Calculated properties

According to r²SCAN+rVV10, the reaction Hf(NEtMe)4 → Hf(NEtMe)3* + NEtMe* (Hf(NEtMe)4 = tetrakis(ethylmethylamido)hafnium) on bare a-Al₂O₃ (cell footprint 1.11 nm²) (remark: not checked against measurements; one patch of a glass that a learned potential made) has a reaction energy to the adsorbed products, relative to the separated reactants of -3.34 eV. According to r²SCAN, an oxygen self-interstitial in monoclinic IGZO (InGaZnO₄) (space group P2/m) (ordered cation distribution, stable (not metastable) configuration for each charge state) (remark: the supercell may bias an open shell's anisotropy; not checked against measurements) has a ∂E^f/∂ε_biax, (001) plane, tensile ε > 0, q = +1, EF = VBM of 67 meV/% and a strain sensitivity of the charged-state formation energy at the VBM, q = +1, uniaxial tensile stress along [100], signed per unit tensile strain of -5 meV/%. According to CCSD(T)//ωB97X-D3(BJ), the gas-phase dissociative ionization e⁻ + ZnH(SiMe3) → Zn(SiMe3)⁺ + H + 2 e⁻ (remark: not checked against measurements) has a thermodynamic threshold energy at 0 K of 9.17 eV. According to HISS, chlorine substituting for carbon neighboring a vacant carbon site in 4H-silicon carbide (both defect sites at hexagonal (h) C positions, net magnetization 1 μB in charge state 0 and 0 μB in charge state -1) (remark: such values missed their lab check) has a photoluminescence linewidth at 0 K for recombination of a valence-band hole with the defect in charge state -1 of 0.53 eV. According to transition-state theory on ωB97M-V//r²SCAN+rVV10, the ligand transfer F* + AlH(CH3)2 → H* + AlF(CH3)2, which hands H to a top Hf atom (originally bonded to 5 F and 1 O) on amorphous HfO₂ with 6.7 F/nm² (simulation cell with a 1.19 nm² cross-section parallel to the surface) (remark: r2SCAN+rVV10 missed its lab check on barriers; a higher saddle may lie on the way; a lower path may exist; one patch of a glass that a learned potential made; the barrier may be largely the molecule's release from another site; the products lie above the transition state; the surface is metastable, as it has a lower form) has a log10(k/s⁻¹) from the adsorbed state at 150 °C of -1.1, a log10(k/s⁻¹) from the adsorbed state at 250 °C of 1.4 and a log10(k/s⁻¹) from the adsorbed state at 350 °C of 3.1. According to ωB97X-D3(BJ), gaseous BiH3⁻ (doublet, anion of: bismuth trihydride) (remark: the ion is at best metastable) has a mode 1 harmonic frequency (6 modes sorted low to high) of 439 1/cm, a mode 2 harmonic frequency (6 modes sorted low to high) of 576 1/cm, a mode 3 harmonic frequency (6 modes sorted low to high) of 672 1/cm, a mode 4 harmonic frequency (6 modes sorted low to high) of 826 1/cm, a mode 5 harmonic frequency (6 modes sorted low to high) of 1236 1/cm and a mode 6 harmonic frequency (6 modes sorted low to high) of 1800 1/cm. According to transition-state theory on r²SCAN+rVV10, the reaction Mo(cht)(CO)3 → Mo(cht)(CO)2* + CO (Mo(cht)(CO)3 = tricarbonyl(cycloheptatriene)molybdenum) at a full inhibitor layer of butanal (bound by butanal → C4H8O*; 0.9 per nm²) on amorphous Si3N4 with 4.3 NH2 and 4.3 NH per nm² (1.16 nm² cell, gas at 10 Pa) (remark: not checked against measurements; an unconfirmed saddle; its edge-sharing tetrahedra may be unusually reactive; one patch of a glass that a learned potential made; the slab has a lower form; with estimated vibrations) has an Arrhenius activation energy referenced to the adsorbed state at 250 °C of 1.38 eV, a log₁₀ of the Arrhenius prefactor for the surface reaction starting from the adsorbed state, in s⁻¹, at 250 °C of 12.5, a log10 of the rate constant from the adsorbed state in s⁻¹ at 250 °C of -0.7, a log10 of the backward rate constant (s⁻¹) at 250 °C of 6.3 and a decadic logarithm of the reaction probability per incident molecule at 250 °C of -10.9. At the rev-vdW-DF2//r²SCAN+rVV10 level, EtSH adsorbed on hydroxylated monoclinic ZrO2(-111), with 4.5 bridging OH per nm² (coverage 0.75 per nm², reacted: split into C2H5S (on Zr) and H (on O), 1 S-H bond opened) (remark: not checked against measurements; other products may be lower) shows a reactive adsorption energy from the gas (negative if exothermic) of -1.19 eV.